1. MeOH adsorbed on hydroxylated bixbyite Y2O3(111), with 3.1 bridging OH per nm², coverage 0.52 per nm², intact: r2SCAN+rVV10 (remark: a bond of the surface opens) shortest O_ads–Y_surf bond distance 2.39 angstrom, shortest O-H···O hydrogen bond length, from the adsorbate's H to the acceptor 1.52 angstrom, largest change in O–H bond distance upon adsorption 0.065 angstrom, largest change in C–O bond distance upon adsorption 0.004 angstrom, largest change in C–H bond distance upon adsorption 0.002 angstrom